Calculated properties

Crystal; Symmetry; System; Theory; Theoretical Eg^dir [eV]
ordered Mg₀.₃₇₅Zn₀.₆₂₅O; Imm2; biaxial ε∥ = -0.75%, (010) plane; DFT-PBE; 1.682
BaAl₂ZrO₆; R32; -; PBE0@PBE; 5.721